First-principles data

crystal  system  method  Hirshfeld charge of the reacting Si atom (at the transition state) [e]  highest occupied level of the slab (after the step, with any gaseous product gone, relative to vacuum) [eV]  lowest unoccupied level of the slab (after the step, with any gaseous product gone, relative to vacuum) [eV]  change in the cell's outward dipole (after the step, with any gaseous product gone, from the surface before the step) [e Å]
β-Si3N4(0001) terminated with 6.0 NH2 and 6.0 NH groups per nm²  reaction N-H* + Si2H6 → N-SiH2(SiH3)* + H2 (first ligand exchange), in-plane supercell area of 1.50 nm²  r2SCAN+rVV10  0.23  -4.63  -0.73  -0.31